Compound & Space group & Case & Method & Remark & Result \\
\hline
covellite copper(II) sulfide & P6₃/mmc & (0001) surface plane & DFT-r2SCAN & - & surface energy 0.46 J/m2 \\
Na₄V₂O₇ & C2/c & - & DFT-HSE06 & - & calculated least direct gap 5.23 eV \\
NdCdSn & Pnma & - & DFT-r2SCAN & 4f moments left out & magnetic moment 0.00 μB/atom \\
Li₂PdGa & F-43m & - & r2SCAN+rVV10 & - & density 5.78 g/cm³; energy above competing phases -22 meV/atom; cohesive energy 3.20 eV/atom; states at Fermi level 0.34 per eV per atom \\
MgB₂H₂F₆ & P-3 & - & DFT-r2SCAN & - & density 2.11 g/cm³; energy above competing phases 29 meV/atom; cohesive energy 4.71 eV/atom \\
ZrAgAu & I4mm & (1 1 0) surface plane & PET-MAD & - & transition-state energy for splitting H2 by a learned potential, which relaxed the structures 0.03 eV; adsorption energy of whole H2 by a learned potential, which relaxed the structures -0.40 eV; energy of H2's fragments side by side by a learned potential, which relaxed the structures -0.46 eV \\
diamond C(111):H surface (ε = −1%) & - & - & DFT-PBEsol & counted from the hydrogen-terminated face & added surface stress 0.000 N/m \\
Sc₅C₂O₃ & I4/mmm & - & DFT-r2SCAN & - & formation energy -2.35 eV/atom \\
Rb₂BaW₂O₈ & C2/c & - & DFT-r2SCAN & - & formation energy -2.61 eV/atom \\
GdCoC & P42/mmc & - & DFT-r2SCAN & - & largest atomic moment 6.95 μB; magnetisation 0.00 T; size of the spin polarisation at Fermi level 0.0 %; lead of parallel spins over the best other order -45 meV per magnetic atom \\
SrNi4In & F-43m & - & DFT-PBE & - & density 7.77 g/cm³; energy above competing phases 81 meV/atom; cohesive energy 3.89 eV/atom; states at Fermi level 0.79 per eV per atom \\
NbReSe₄ & Pmn2₁ & - & optB86b-vdW & - & exfoliation energy 23.8 meV/Å² \\